Simulation summary

MoHO2F* + H* → MoO2F* + H2* step on the (110) surface of Mo by rev-vdW-DF2 (remark: this method puts whole depositions too far uphill) -> reaction energy (each species adsorbed separately) 0.80 eV
non-crystalline SiO2 with free OH at an areal density of 1.4 nm⁻², etch step (*O)3Si(OH) + HF(g) + H2O(g) → (*O)3SiF + H2O(g) + H2O(g) (HF replacing OH, with H2O as the proton's relay), at the Si that starts bonded to O at 1.62, O at 1.64, O at 1.64 and O at 1.66 Å, whose 1.62 Å bond breaks, 1.45 nm² cell by rev-vdW-DF2//r²SCAN+rVV10 (remark: not checked against measurements; one patch of a glass that a learned potential made; one site of one small amorphous model; other bonds change too; the surface is metastable, as it has a lower form) -> reaction energy (from the separated reactants to the separated products) -0.38 eV, reaction energy (from the separated reactants to the adsorbed products, before desorption) -1.11 eV, desorption energy of both gaseous products 0.73 eV
CH3NH* fragmentation step giving CH3* + NH* on an Ru(10-15) slab by rev-vdW-DF2 (remark: not checked against measurements) -> reaction energy (each species adsorbed separately) -0.45 eV
OSG (SiCOH) with two methyl groups per three Si atoms (modeled as Si27C18O45H54), reaction Si-O + H2O → Si-OH + H-O of one molecule with one Si-O bond, at one 1.62 Å bond picked as typical, with the attacked Si bonded to 3 O and 1 C, and the leaving O to 2 Si at an angle of 150° to the bond by rev-vdW-DF2 on r²SCAN+rVV10 geometries (remark: the same calculation in r2SCAN+rVV10 missed its lab check on reaction energies; the glass is a bond-switching model) -> reaction energy (from the free gas and the empty glass, negative if favourable) 0.12 eV
decomposition SiF2N(CH3)2* → SiFN(CH3)2* + F* over Si-terminated PtSi(011), indexed with b < a < c by rev-vdW-DF2 (remark: not checked against measurements) -> reaction energy (each species adsorbed separately) -0.11 eV
Rh(CH2CHCH2)2(CH2CHCH)* fragmentation step giving Rh(CH2CHCH2)2* + CH2CHCH* on an Rh(211) slab by rev-vdW-DF2 (remark: this method puts whole depositions too far uphill) -> reaction energy (each species adsorbed separately) -0.47 eV
reaction cyclo[CCHCHCHCHCH]* → cyclo[CCCHCHCHCH]* + H* on Si-terminated TiSi(210) (axes b < c < a) by RPBE//rev-vdW-DF2 (remark: not checked against measurements) -> reaction energy (each species adsorbed separately) 0.45 eV
otherwise adsorbate-free Si(001)-2×1 at −3.0% in-plane strain, reaction BH2* → BH* + H* (decomposition of an adsorbed fragment; the group's H moves to a surface Si atom that is three or more bonds from its site, and its B atom bonds to a surface Si atom that is two bonds from its site) at the two atoms of one dimer (Si-BH2 and Si-H), 2.22 nm² cell by HSE06-D3(BJ)//r²SCAN+rVV10 (remark: not checked against measurements; the surface rearranged as it relaxed) -> reaction energy (to the product, at the best site found) -0.66 eV
PH2* dissociation to PH* + H* on Ni-terminated δ-Ni2Si(100) (cell axes ordered b < a < c) by optB88-vdW//rev-vdW-DF2 (remark: not checked against measurements) -> reaction energy (each species adsorbed separately) 0.22 eV
surface reaction AlH(CH3)2I* + ScI2* ⟶ AlH(CH3)I* + Sc(CH3)I2* on the Al/Sc-terminated Al3Sc(111) slab by RPBE//rev-vdW-DF2 (remark: this method puts whole depositions too far uphill) -> reaction energy (each species adsorbed separately) -0.12 eV
the reaction SiCl2F* → SiClF* + Cl* on Si-terminated hexagonal MoSi2(10-11) by RPBE//rev-vdW-DF2 (remark: not checked against measurements) -> reaction energy (each species adsorbed separately) -0.54 eV
CoSi(100) surface reaction SiH3N(C(CH3)(NCH(CH3)2))(CH(CH3)2) → SiH2N(C(CH3)(NCH(CH3)2))(CH(CH3)2) + H (Co/Si termination, all species adsorbed) by r²SCAN+rVV10//rev-vdW-DF2 (remark: not checked against measurements; the slab's lower magnetic state isn't used) -> reaction energy (each species adsorbed separately) -0.13 eV
clean Co(0001), reaction Mo(MeCp)(CO)2(NO) → Mo(MeCp)(CO)(NO)* + CO* (Mo(MeCp)(CO)2(NO) = dicarbonyl(methylcyclopentadienyl)(nitrosyl)molybdenum), 0.84 nm² cell by optB88-vdW//r²SCAN+rVV10 (remark: not checked against measurements) -> reaction energy (from the separated reactants to the adsorbed products) -3.19 eV
CCHCHCHCC(a) → CHCHCHC(a) + C2(a) at the Al-terminated Al3Ti(110) surface by rev-vdW-DF2 (remark: not checked against measurements) -> reaction energy (each species adsorbed separately) -0.04 eV
silicon monolayer on germanium (001)-(2×1), hydrogen-passivated away from the reaction site, reaction Cl* + H* → HCl(g) (recombinative desorption) at neighbouring atoms of two dimers in one row (Si-Cl and Si-H), 2.56 nm² cell by rev-vdW-DF2//r²SCAN+rVV10 (remark: not checked against measurements; a state with two lone dangling bonds may have a lower, spin-polarized form) -> reaction energy (to the separated products) 3.04 eV, reaction energy (to the adsorbed products, before desorption) 2.63 eV, desorption energy of the gaseous product 0.41 eV
surface dissociation step SiCl2I2* + * → SiCl2I* + I* on Ni/Si-terminated NiSi(111) by r²SCAN+rVV10//rev-vdW-DF2 (remark: not checked against measurements) -> reaction energy (each species adsorbed separately) -1.93 eV
HF* dissociation to F* and H* on the Si-terminated CoSi2(111) surface by RPBE//rev-vdW-DF2 (remark: not checked against measurements) -> reaction energy (each species adsorbed separately) -1.03 eV
otherwise H-covered GaN(0001), reaction NH2* + H* → NH3(g) (recombinative desorption) at two neighbouring top atoms (B-NH2 and Ga-H), H on three top atoms in four, 1.05 nm² cell by ωB97M-V//r²SCAN+rVV10 (remark: not checked against measurements; the reference surface relaxed to a lower form) -> reaction energy (to the separated products) 2.24 eV, reaction energy (to the adsorbed products, before desorption) 0.99 eV, desorption energy of the gaseous product 1.25 eV
reaction HMe-amd* → Me-amd* + H* on Al/Ir-terminated IrAl(110), HMe-amd: N,N'-dimethylacetamidine, Me-amd: N,N'-dimethylacetamidinate by optB88-vdW//rev-vdW-DF2 (remark: not checked against measurements) -> reaction energy (each species adsorbed separately) -0.40 eV
the reaction Ir(C2H4)2(acac)* + O* → Ir(CH3C(O)CC(CH3)O)(C2H4)2* + OH* on Ir(211), acac: acetylacetonate by RPBE//rev-vdW-DF2 (remark: this method puts whole depositions too far uphill) -> reaction energy (each species adsorbed separately) -1.14 eV
Ir(CH2CHCH2)(a) → Ir(a) + CH2CHCH2(a) on the Si-terminated IrSi(011) slab (bulk axes b < a < c) by r²SCAN+rVV10//rev-vdW-DF2 (remark: this method puts whole depositions too far uphill) -> reaction energy (each species adsorbed separately) 0.74 eV
step in which adsorbed Ti(NH2)I and adsorbed H react to give adsorbed Ti(NH2) and adsorbed HI on N/Ti-terminated TiN(100) by optB88-vdW//rev-vdW-DF2 (remark: this method puts whole depositions too far uphill) -> reaction energy (each species adsorbed separately) 2.74 eV
surface step Al(CH3)3* + CuCl* → Al(CH3)3Cl* + Cu* on the aluminum-terminated (001) face of θ-CuAl2 by RPBE//rev-vdW-DF2 (remark: this method puts whole depositions too far uphill; the surface itself rearranges) -> reaction energy (each species adsorbed separately) 0.11 eV
reaction W((CH3)3CN)2* + O* → W(CH3C(CH2)(CH3)N)((CH3)3CN)* + OH* on W(110) by RPBE//rev-vdW-DF2 (remark: this method puts whole depositions too far uphill; a ligand is bound by another atom than usual) -> reaction energy (each species adsorbed separately) 1.35 eV
decomposition of adsorbed Al(N(CH3)2)F to adsorbed AlF and N(CH3)2 on the aluminum-terminated (110) surface of γ-TiAl by rev-vdW-DF2 (remark: this method puts whole depositions too far uphill) -> reaction energy (each species adsorbed separately) 0.41 eV
amorphous Si3N4 surface terminated with 4.3 NH2 and 4.3 NH per nm², etch step (*N)3SiF + HF(g) → (*N)2SiF2 + *NH (HF breaking the Si-N back bond), at the Si that starts bonded to F at 1.61, N at 1.74, N at 1.74 and N at 1.75 Å, whose 1.75 Å bond breaks, 1.16 nm² cell by rev-vdW-DF2//r²SCAN+rVV10 (remark: not checked against measurements; its edge-sharing tetrahedra may be unusually reactive; one patch of a glass that a learned potential made; one site of one small amorphous model; the surface is metastable, as it has a lower form) -> reaction energy (from the separated reactants to the product) 0.56 eV
the reaction SiH2Br* → SiH2* + Br* on Si-terminated C54-TiSi2(111) by r²SCAN+rVV10//rev-vdW-DF2 (remark: not checked against measurements) -> reaction energy (each species adsorbed separately) -0.14 eV